Compound  System  Method  Si-Ge WBO (bond to leaving group)  IAO partial charge of the central Si [e]  IAO charge q(Ge) of the leaving atom [e]
second transition state in the aqueous oxidation of the Si-Ge bond of SiH(GeH3)(OH)-GeH3 (a cluster model of SiGe) by H2O2  3 further explicit waters, etchant at 1 mol/L, multistep oxidation; at this point: H transfer  ωB97M-V/SMD//B3LYP-D4  0.91  0.93  0.13